DFT results

[HSE06] cubic HfNi4Hg (F-43m): calculated band gap = 0.00 eV
[HSE06] monoclinic Zr2TaC2 (C2/c): calculated band gap = 0.00 eV
[v2-sregTM] tetragonal MnPtNi2 (P4/mmm): N(E) within ~0.2 eV of EF = 0.631 states/eV per atom, mean magnitude of the group velocity on the Fermi surface = 3.664 10⁵ m/s, electron spin polarization in an energy window around EF = 4.78 %, maximum local spin moment = 3.420 Bohr magnetons
[r2SCAN] trigonal In4Ga2P3As3 (P3m1): cell volume per atom = 25.2 Å³ per atom
[PBEsol] orthorhombic Tb3ZrAs4 (Cmmm): cell parameter a = 8.014 angstrom, b-axis lattice constant = 11.28 angstrom, unit-cell parameter c = 3.978 angstrom, crystallographic density Dx = 8.011 g/cm³, average distance from each atom to its closest neighbor = 2.790 angstrom
[MACE-MPA-0+D3(BJ) (machine-learned potential)] HfPt2S6 (P-31m): elastic stiffness coefficient c44 = 10.32 GPa, Hill-averaged Poisson ratio = 0.342
[r2SCAN+rVV10] monoclinic Ta2Nb2Cr6CoNi (P2/m): cell volume per atom = 13.3 Å³ per atom
[HSE06] rhombohedral KYIn2I6 (R3): cell volume per atom = 47.9 Å³ per atom
[r2SCAN] Ru2Co8Ni (C2/m): crystallographic density Dx = 9.597 g/cm³, average distance from each atom to its closest neighbor = 2.470 angstrom, cell parameter a = 12.89 angstrom, b-axis lattice constant = 3.593 angstrom, unit-cell parameter c = 5.687 angstrom, conventional-cell β = 105.8 degrees
[LDA] rhombohedral Sc4Ag2CuAl (R-3m): N(E) within ~0.2 eV of EF = 0.862 states/eV per atom
[MACE-MPA-0 (machine-learned potential)] orthorhombic Fe5Co5PtNi (Imm2), +0.5% biaxial strain parallel to (001): cell volume per atom = 12.0 Å³ per atom
[PET-OMat-S (machine-learned potential)] tetragonal MgMnCu4Cd2 (P4/mmm): bulk modulus = 86 GPa
[HSE06] orthorhombic Sc4GeSe3 (Cmmm): calculated band gap = 0.00 eV
[HSE06] triclinic C8H6CrS4 (P-1) (remark: doubtful: it includes the strain energy of another functional's geometry): formation enthalpy = 0.34 eV per atom
[r2SCAN] tetragonal Hf2IrRhPd2Ga2 (P-4m2), same cell size and shape as Hf2IrRhCo2Ga2: N(E) within ~0.2 eV of EF = 0.517 states/eV per atom
[M08-HX] Cs3RbRhO4 (Cm), +1.8% shear strain between [010] and [100]: calculated band gap = 5.13 eV